Calculated properties

aqueous cleavage of the Sn-O bond of Sn(OH)3-OIn(OH)2(H2O) (a cluster model of an oxide of In, Ga, Zn or Sn, such as IGZO or ITO) by F⁻, 3 extra explicit H2O, [etchant] = 1 M, incoming ligand coordinates to the metal first by r2SCAN-D4/SMD//B3LYP-D4 (remark: this method missed its lab check; the metal has fewer neighbors than in many solids, so may react far more easily than its film; the metal may hold too few waters; ωB97M-V's barriers on metals are below measured ones; forms with a further bridge, which can be much lower, were left out) → effective activation Gibbs energy at 25 °C (maximum rise above the lowest preceding minimum, reactants included) 54.4 kJ mol⁻¹, log10 k (Eyring, per bond, k in s⁻¹, 25 °C, 1 M etchant) 3.3